First-principles data

DFT (PBE) predicts that Mn2YO4 (I41/a) (remark: not the ground state) has a mean atomic volume of 11.4 Å³/atom.